First-principles data

r2SCAN+rVV10 gives Pd2SbTe2 in P63/mmc a main component Vzz of the EFG tensor at Sb of 15.8 ×10²¹ V/m², an asymmetry parameter η of the Sb EFG tensor of 0.00, a Sb quadrupolar coupling constant CQ (absolute value) of 207 MHz, a highest ν_NQR(Sb) of 62.2 MHz, a main component Vzz of the EFG tensor at Te of 6.84 ×10²¹ V/m² and an asymmetry parameter η of the Te EFG tensor of 0.00.
DFT-r2SCAN predicts that monoclinic NaAuP₂ in C2/c, monoclinic has a main component Vzz of the EFG tensor at Na of 0.67 ×10²¹ V/m², an asymmetry parameter η of the Na EFG tensor of 0.20, a Na quadrupolar coupling constant CQ (absolute value) of 1.69 MHz, a highest ν_NQR(Na) of 0.852 MHz, a main component Vzz of the EFG tensor at P of -8.53 ×10²¹ V/m² and an asymmetry parameter η of the P EFG tensor of 0.69.
DFT-r2SCAN gives orthorhombic TlNbV₂O₈ in Pnma, orthorhombic a main component Vzz of the EFG tensor at Tl of -5.95 ×10²¹ V/m², an asymmetry parameter η of the Tl EFG tensor of 0.96, a main component Vzz of the EFG tensor at Nb of -2.07 ×10²¹ V/m², an asymmetry parameter η of the Nb EFG tensor of 0.53, a Nb quadrupolar coupling constant CQ (absolute value) of 16.0 MHz and a highest ν_NQR(Nb) of 2.60 MHz.
DFT-r2SCAN predicts that hexagonal Sc₃Zr₃MnBi₂ in P6̄2m, hexagonal has a main component Vzz of the EFG tensor at Sc of -3.24 ×10²¹ V/m², an asymmetry parameter η of the Sc EFG tensor of 0.43, a Sc quadrupolar coupling constant CQ (absolute value) of 17.2 MHz, a highest ν_NQR(Sc) of 3.62 MHz, a main component Vzz of the EFG tensor at Zr of 2.23 ×10²¹ V/m² and an asymmetry parameter η of the Zr EFG tensor of 0.94.